Q: What does r²SCAN give for neutral H in an interstitial position (H$_{\mathrm{i}}$) in TiIrO$_4$ (Cmmm) (24-atom supercell, referenced to the pure elements)?
A: The formation enthalpy is -0.47 eV.

Q: What does optB88-vdW give for a neutral Se vacancy (site 1 of 3) in Ga4Se3S (Imm2) (32-atom cell, from the pure elements) (remark: doubtful: it includes the strain energy of another functional's geometry)?
A: The formation enthalpy is 2.65 eV.

Task: estimate the GGA-PBEsol result for a neutral Ge vacancy defect (VGe) (site 2 of 2) in SnGe$_2$SiO$_8$ (P2) (24-atom supercell, referenced to the pure elements).
Answer: formation enthalpy 11.09 eV

Task: estimate the PBE+D3(BJ) result for a neutral S interstitial (S$_{\mathrm{i}}$) in Al$_2$SeS (R3m) (28-atom supercell, referenced to the pure elements).
Answer: formation enthalpy -0.99 eV